Simulation summary

## PtPd5As [P4/mmm]
TM results
volume: 15.4 Å³/atom